Computed values

compound & symmetry & system & method & result \\
\hline
LaRhSi$_3$ & I4mm & - & revPBE & density of states within about 0.2 eV of the Fermi level 0.351 states/eV per atom \\
CNTi$_2$ & R-3m & lattice fixed to that of Hf$_2$CN & DFT-PBE & density of states within about 0.2 eV of the Fermi level 0.430 states/eV per atom; mean Fermi velocity 4.834 10⁵ m/s \\
cubic lutetium dihydride & - & pressure: 4 GPa & DFT-r2SCAN & density of states within about 0.2 eV of the Fermi level 0.176 states/eV per atom; mean Fermi velocity 7.793 10⁵ m/s; Drude plasma energy (mean over directions) 5.367 eV; resistivity times mean free path, ρλ (mean over directions) 13.58 10⁻¹⁶ Ω m² \\
AgGaPtRu & F-43m & - & AM05 & density of states within about 0.2 eV of the Fermi level 0.927 states/eV per atom; mean Fermi velocity 3.357 10⁵ m/s \\
alpha-MoB2 & P6/mmm & at 20 GPa & DFT-r2SCAN & density of states within about 0.2 eV of the Fermi level 0.438 states/eV per atom; mean Fermi velocity 7.201 10⁵ m/s \\
CGaNb$_2$ & P6$_3$/mmc & lattice fixed to that of Nb$_2$CP & DFT-r2SCAN & density of states within about 0.2 eV of the Fermi level 0.352 states/eV per atom \\
titanium(II) sulfide & P-6m2 & - & GFN1-xTB (tight binding) & density of states within about 0.2 eV of the Fermi level 2.086 states/eV per atom; mean Fermi velocity 0.604 10⁵ m/s \\
TiAlN2 & P-4m2 & - & DFT-r2SCAN & density of states within about 0.2 eV of the Fermi level 0.522 states/eV per atom; mean Fermi velocity 3.269 10⁵ m/s \\
AlB2-type niobium diboride & P6/mmm & - & DFT-r2SCAN & density of states within about 0.2 eV of the Fermi level 0.332 states/eV per atom; mean Fermi velocity 8.486 10⁵ m/s; Drude plasma energy (mean over directions) 8.679 eV; Drude plasma energy (in the basal plane) 8.555 eV; Drude plasma energy (along c) 8.922 eV; resistivity times mean free path, ρλ (mean over directions) 5.985 10⁻¹⁶ Ω m² \\
AgSn3 & P-3m1 & - & PBE+D3(BJ) & density of states within about 0.2 eV of the Fermi level 0.498 states/eV per atom; mean Fermi velocity 9.175 10⁵ m/s \\
molybdenum phosphide & P-6m2 & - & LDA (VWN) & density of states within about 0.2 eV of the Fermi level 0.387 states/eV per atom; mean Fermi velocity 6.262 10⁵ m/s \\
AgAl & P6$_3$/mmc & - & DFT-PBEsol & density of states within about 0.2 eV of the Fermi level 0.288 states/eV per atom; mean Fermi velocity 9.581 10⁵ m/s; shear modulus (Hill average) 30.55 GPa; Young's modulus (Hill average) 83.55 GPa; elastic constant C11 136.8 GPa; elastic constant C12 97.63 GPa \\
CGeTi$_2$ MAX phase & P6$_3$/mmc & pressure: 12 GPa & DFT-PBEsol & density of states within about 0.2 eV of the Fermi level 0.355 states/eV per atom \\
N$_3$Ta$_2$V & P-62m & - & LDA (VWN) & density of states within about 0.2 eV of the Fermi level 0.208 states/eV per atom \\
B$_2$TaTi & P4/mmm & - & RPBE & density of states within about 0.2 eV of the Fermi level 0.333 states/eV per atom; mean Fermi velocity 7.125 10⁵ m/s \\
In2BAs2Sb & I-4m2 & - & DFT-r2SCAN & density of states within about 0.2 eV of the Fermi level 0.174 states/eV per atom \\